Computed values

| Formula | Symmetry | Case | Functional | Remark | Result |
|---|---|---|---|---|---|
| SnGe₃Si₆ | I-4m2 | - | DFT-r2SCAN | - | m_h* (harmonic average over directions) 0.167 mₑ |
| Ni2AuSi | P4/mmm | - | WC | - | theoretical electronic band gap 0.00 eV |
| Ti₂NbWN₂ | P4mm | - | DFT-PBEsol | without LO-TO splitting | highest optical phonon frequency at Γ 598 1/cm |
| Ga₂C | P6₃/mmc | - | DFT-r2SCAN | - | cell volume per atom 13.7 Å^3/atom |
| Ca₂InGaN₂ | P4mm | external pressure of 3 GPa | DFT-HSE06 | - | cell volume per atom 16.5 Å^3/atom |
| ZrSnTaSe₄Te₂ | Cm | - | DFT-PBEsol | - | density of electronic states g(E) within roughly 0.4 eV on either side of the Fermi level 0.372 states/eV per atom; G_Hill 15.11 GPa; Hill Young's modulus E_H 37.26 GPa; highest zone-center phonon frequency of the computed cell 237.0 1/cm; VRH Poisson's ratio 0.233; aggregate compressional wave velocity V_P 2.539 km s⁻¹ |
| Mg₂ZrO₄ | Imma | - | rigid-ion Morse (force field) | - | lowest Γ-point phonon frequency excluding acoustic modes (imaginary reported as negative) 139.1 1/cm |
| Pt2Mo-type VNi₂ | Immm | (010) in-plane biaxial strain of +1.6%, no out-of-plane cell relaxation | DFT-r2SCAN | - | density of electronic states g(E) within roughly 0.2 eV on either side of the Fermi level 0.861 states/eV per atom; average electron speed at the Fermi level 3.430 10⁵ m/s; energy difference ΔE with respect to the unstrained lattice 8.292 meV per atom; mean in-plane stress (negative in compression) 7.117 GPa |
| GaSbSSe2 | P3m1 | - | r2SCAN+D3(BJ) | without LO-TO splitting | highest optical phonon frequency at Γ 243 1/cm |
| CsTaN₂ | Fd-3m | at the lattice parameters of CsVN₂ | PET-OMat-S (machine-learned potential) | - | lowest Γ-point phonon frequency excluding acoustic modes (imaginary reported as negative) -319.7 1/cm |
| Mg₈Ir₂MnCu | P422 | - | DFT-HSE06 | not the ground state | density of electronic states g(E) within roughly 0.4 eV on either side of the Fermi level 0.331 states/eV per atom; DOS spin polarization near E_F -7.41 %; largest local magnetic moment (spin contribution) 4.441 Bohr magnetons |
| Ti₃Mo₅ | Fmmm | - | DFT-r2SCAN | - | electron-phonon coupling constant λ 0.722; electronic mean free path ℓ at 300 K 4.143 nm |
| Mg₂Cd₄SeTe₅ | P3m1 | - | DFT-HSE06 | - | formation energy from the elements -0.77 eV per atom |
| Zn₂Si₂P₂SbAs | P1 | - | DFT-r2SCAN | doubtful | ε(0) 12.9 |
| Ba₂Au₃ | R-3m | - | DFT-r2SCAN | - | density of electronic states g(E) within roughly 0.2 eV on either side of the Fermi level 0.537 states/eV per atom; directionally averaged bare plasma frequency 3.482 eV; basal-plane Drude plasma energy ħω_p 3.577 eV; Drude plasma energy ħω_p along the c axis 3.284 eV; orientation-averaged ρλ product 22.95 10⁻¹⁶ Ω m²; basal-plane ρλ 22.04 10⁻¹⁶ Ω m² |
| InAl₅P₆ | P3m1 | - | PET-OMat-S (machine-learned potential) | - | G_Hill 42.79 GPa; Hill Young's modulus E_H 108.2 GPa; C11 137.5 GPa; C12 52.59 GPa; C13 37.72 GPa; C33 159.6 GPa |